Formula  Symmetry  Theory  Result
trigonal LiEuPt2P2  P-3m1, #164  DFT (r2SCAN)  largest site-resolved magnetic moment 6.69 Bohr magnetons; volume magnetization μ_0M 0.00 T; absolute DOS spin polarization at E_F 0.0 %; energy gain of the FM state over the most stable alternative spin configuration -16 meV per magnetic atom
tetragonal CaCdClF3  P4/nmm, #129  r²SCAN+rVV10  magnetization M 0.00 μ_B/atom
tetragonal CaCuN  P42/mmc, #131  r²SCAN+rVV10  density 4.34 g/cm^3; energy above the convex hull of competing phases -57 meV per atom; cohesive energy per atom 4.40 eV atom⁻¹
CuBr–10% CuI solid solution with 10^16.5 cm⁻³ Li doping, grown at 190 °C (anion share 1)  -  HSE (33% exact exchange) defect energies in mass action  log10 of the hole concentration in cm⁻³ 19.19; log₁₀ of the solute saturation concentration in cm⁻³ 21.47; solute supersaturation Δμ -0.457 eV